formula, case, method, remark, isotropic ⁶⁷Zn hyperfine coupling a [MHz], axial ⁶⁷Zn hyperfine coupling b (A∥ = a + 2b) [MHz]
B4 ZnO, "silver–gallium complex (Ag_{Zn}–Ga_{Zn}), charge +1, spin 1/2, about C1 symmetry, nucleus: Zn with 4 O at 1.96 to 1.99 Å, 3.07 Å from the atom with the most spin", r²SCAN on HSE06 geometries, the isotropic part lacks core polarization, -6.75, 1.14